Simulation summary

Crystal, Method, Highest Γ-point phonon frequency including LO-TO splitting [cm⁻¹]
calomel (HgCl), r2SCAN0, 297